According to vdW-DF-cx, monoclinic Sn1 Te4 Ti1 [No. 10] (uniaxial strain ε = +2% along [010]) has a N(E) within ~0.2 eV of EF of 0.558 states/eV per atom.

At the SCAN level, monoclinic C1 Ge1 Sn6 [No. 6] shows a computed band gap of 0.00 eV.

According to PBEsol, alpha-Si3N4 (under biaxial strain of +1.5% in the (11-20) plane) has an out-of-plane strain ε⊥ for the (11-20) orientation of -1.000 %.

According to PBE0, rhombohedral Ga1 In2 O6 Sc1 [No. 146] (under biaxial strain of +2.4% in the (0001) plane) has a computed minimum direct energy gap of 4.295 eV.

According to r²SCAN, orthorhombic Cd2 Mn1 O3 [No. 71] has a magnetic moment per atom of 0.00 μ_B/atom.

According to PBEsol, trigonal In1 O3 Sc1 [No. 156] has a formation enthalpy of -2.54 eV per atom.

At the PBE level, In2GaAlO6 [P-6m2] (-1.5% biaxial strain in the (0001) plane) shows an energy difference ΔE with respect to the unstrained lattice of 5.271 meV/atom and an average in-plane normal stress (+ tensile, − compressive) of -4.847 GPa.

According to r2SCAN+D3(BJ), SnSiGe2O8 [P2/m] (remark: doubtful: the differences between the cells may be largely numerical noise or rounding) has a conduction-band effective mass of 0.26 m0.